DFT results

Within DFT-r2SCAN, a sheet of Sb2OS2 (antimony oxysulfide) (uniaxial ΔL/L0 = +4.8% along the in-plane direction orthogonal to a shortest lattice vector) is found to have an a-axis length of 4.035 Å, a lattice constant b of 10.71 Å, a mean nearest-neighbour distance of 2.276 Å, a thickness t measured between outermost atomic centres of 2.915 Å, a shortest S–neighbor distance in the first coordination shell of 2.414 Å and a distance from sulfur to the furthest atom in its first coordination sphere of 2.737 Å. NbMoN2 (niobium molybdenum nitride) (space group P-3m1) was studied in DFT-r2SCAN, where its a-axis length equals 2.890 Å, its lattice constant c equals 5.753 Å, its calculated density equals 8.657 g/cm3, its mean nearest-neighbour distance equals 2.194 Å, its shortest Nb–neighbor distance in the first coordination shell equals 2.220 Å and its distance from niobium to the furthest atom in its first coordination sphere equals 2.220 Å. In the lab, LaHg2 (P6/mmm) shows a = 4.956, c = 3.637 Å (C32). LaHg2 intermetallic (space group P6/mmm) was studied in DFT-PBE, where its a-axis length equals 5.092 Å, its lattice constant c equals 3.616 Å, its calculated density equals 11.04 g/cm3 and its mean nearest-neighbour distance equals 3.110 Å. CsNi2F5 (cesium nickel fluoride) (space group Imma) was studied in PBE+U, where its a-axis length equals 6.654 Å, its lattice constant b equals 7.523 Å and its lattice constant c equals 10.60 Å. Within DFT-PBEsol, PtNiSi2 (platinum nickel silicide) (space group Pmn21) (uniaxial [100] strain of +2%) is found to have an a-axis length of 3.567 Å, a lattice constant b of 5.295 Å, a lattice constant c of 5.718 Å, a calculated density of 9.531 g/cm3, a mean nearest-neighbour distance of 2.349 Å and a shortest Ni–neighbor distance in the first coordination shell of 2.356 Å. When Ag3BO3 (R32) is measured, a = 9.873, c = 3.381 Å (single crystal, X-ray diffraction). Within DFT-r2SCAN, Ag3BO3 (silver orthoborate) (space group R32) is found to have an a-axis length of 10.08 Å, a lattice constant c of 3.184 Å, a calculated density of 6.797 g/cm3 and a mean nearest-neighbour distance of 1.718 Å. Ge2 Pt6 Si1 (space group P-62m) (uniaxial [1-100] strain of +2%) was studied in DFT (LDA), where its a-axis length equals 6.673 Å, its lattice constant c equals 3.490 Å, its calculated density equals 16.82 g/cm3, its mean nearest-neighbour distance equals 2.459 Å, its shortest Ge–neighbor distance in the first coordination shell equals 2.427 Å and its distance from germanium to the furthest atom in its first coordination sphere equals 2.742 Å. Measurements on La2CdS4 (Th3P4 type, I-43d) find a density of 5.19 g/cm³ (calculated from X-ray cell). La2CdS4 (lanthanum cadmium sulfide) (space group I-42d) was studied in DFT-PBE, where its a-axis length equals 8.625 Å, its lattice constant c equals 9.010 Å, its calculated density equals 5.138 g/cm3 and its mean nearest-neighbour distance equals 2.752 Å. Within rVV10, Al1 B3 N4 (space group Amm2) (at 0.5 GPa) is found to have an a-axis length of 2.651 Å, a lattice constant b of 12.92 Å, a lattice constant c of 9.430 Å, a calculated density of 2.374 g/cm3, a mean nearest-neighbour distance of 1.518 Å and a shortest N–neighbor distance in the first coordination shell of 1.366 Å. Within PBE+D3(BJ), ordered In0.5Ga0.5Se (space group P-6m2) is found to have an a-axis length of 3.900 Å, a lattice constant c of 16.30 Å, a calculated density of 5.298 g/cm3 and a mean nearest-neighbour distance of 2.557 Å. C1 Co6 Ge4 (space group P63/mmc) was studied in DFT-PBE, where its a-axis length equals 5.033 Å and its lattice constant c equals 12.50 Å. As measured, CoFe (wairauite, Pm-3m) at ambient pressure has a density of 8.2 g/cm³. As measured, CoFe (simple cubic, Pm-3m) at ambient pressure has a = 2.85 Å. Within DFT-PBEsol, B2 CoFe (at 3 GPa) is found to have an a-axis length of 2.797 Å, a calculated density of 8.708 g/cm3, a mean nearest-neighbour distance of 2.423 Å, a shortest Co–neighbor distance in the first coordination shell of 2.423 Å, a distance from cobalt to the furthest atom in its first coordination sphere of 2.423 Å and a ΔV/V0 of -1.348 %.